tetragonal ZrPt4 (space group P4/m, no. 83) / DFT (PBE) / bulk modulus K: 224 GPa
cubic NiBeP (space group F-43m, no. 216) / r2SCAN meta-GGA / bulk modulus K: 169 GPa
Ba2ZnO2Br2 (space group I4/mmm) / r2SCAN meta-GGA / bulk modulus K: 43 GPa
cubic LuPd2Sn (space group Fm-3m, no. 225) / DFT (PBE) / bulk modulus K: 114 GPa
tetragonal NiIr4 (space group I4/m, no. 87) / r2SCAN meta-GGA / bulk modulus K: 338 GPa
hexagonal FeNiAs (space group P-62m, no. 189) / r2SCAN meta-GGA / bulk modulus K: 145 GPa
B2 YIr (space group Pm-3m, no. 221) / r2SCAN meta-GGA / bulk modulus K: 137 GPa
Na2ZnSe2 (space group Ibam) / r2SCAN meta-GGA / bulk modulus K: 30 GPa
LaLuSe3 (space group Cmcm) / r2SCAN meta-GGA / bulk modulus K: 68 GPa
hexagonal Hf3Mo2Si3 (space group P63/mcm, no. 193) / r2SCAN meta-GGA / bulk modulus K: 186 GPa
shandite Ni3Pb2S2 / r2SCAN meta-GGA / bulk modulus K: 69 GPa
orthorhombic TaRe2B6 (space group Cmcm, no. 63) / DFT (PBE) / bulk modulus K: 310 GPa
Rb3Mg2HgBi3 (space group Pmmn) / r2SCAN+rVV10 / bulk modulus K: 22 GPa
monoclinic NaB2F7 (space group P21, no. 4) / DFT (PBE) / bulk modulus K: 10 GPa
cubic VCu4Al (space group F-43m, no. 216) / r2SCAN meta-GGA / bulk modulus K: 145 GPa
tetragonal AgSrSF (space group P4/nmm, no. 129) / r2SCAN meta-GGA / bulk modulus K: 65 GPa
tetragonal SrBiI (space group P4/nmm, no. 129) / r2SCAN meta-GGA / bulk modulus K: 32 GPa
gahnite (ZnAl2O4) / r2SCAN meta-GGA / bulk modulus K: 213 GPa [measured: bulk modulus = 207 GPa (gahnite, spinel, 298 K, isothermal, K' fixed at 4, high-pressure X-ray diffraction)]
Cs2LiCeBr6 elpasolite / r2SCAN+U / bulk modulus K: 19 GPa
hexagonal MgIr2 (space group P63/mmc, no. 194) / r2SCAN meta-GGA / bulk modulus K: 217 GPa
hexagonal Ta4V3 (space group P6/mmm, no. 191) / r2SCAN meta-GGA / bulk modulus K: 204 GPa
rhombohedral Y2NbBe4S (space group R3m, no. 160) / r2SCAN meta-GGA / bulk modulus K: 102 GPa
Eu6Sn2NF (space group Fm-3m) / r2SCAN meta-GGA / bulk modulus K: 48 GPa
BaSrCe2O6 (space group Pmn21) / r2SCAN meta-GGA / bulk modulus K: 120 GPa